crystal & symmetry & case & experiment & theory & remark & result \\
\hline
GaInO3 & #8 & neutral vacancy on the oxygen sublattice (VO) (site 2 of 6), 30-atom cell, μi = μi(pure element) & - & r²SCAN & - & formation energy 2.93 eV \\
(010) IrTiSi2 surface & #11 & thickness t = 8.0 Å & - & GGA-PBEsol & - & workfunction 4.85 eV \\
TiSc2SiO7 & #8 & - & - & GGA-PBE & doubtful: it includes the strain energy of another functional's geometry & formation enthalpy -3.19 eV per atom \\
CaCoNiAs2 & I-4m2 & (100) surface, 4.0 Å film & - & GGA-PBEsol & - & average DOS within approximately ±0.2 eV of the Fermi level 0.646 states/eV per atom; largest on-site spin moment 0.000 μ_B \\
GeSi9 & R3m & - & - & PBE0@PBE & - & calculated width of the largest electronic gap close to EF 1.703 eV; calculated highest occupied to lowest unoccupied eigenvalue gap 1.703 eV \\
wurtzite InP & P63mc & (10-10) surface, 14.4 Å film & InP (F-43m): surface energy = 0.86 J/m² ((110) face, fracture surface energy) & PET-OMAD-S (machine-learned potential) & - & γ_surf 0.61 J/m² \\
(001) scheelite-type ReAgO4 surface & - & thickness t = 8.5 Å & - & r²SCAN & - & E_vac − E_VBM 7.36 eV \\
Sb4STe5 & #1 & neutral antisite sulfur on the tellurium sublattice (STe) (site 4 of 5), 30 atoms/cell & - & PBE+D3(BJ) & - & average nearest-neighbor outward relaxation at the defect site -0.093 angstrom; largest atomic shift in the host crystal 0.140 angstrom \\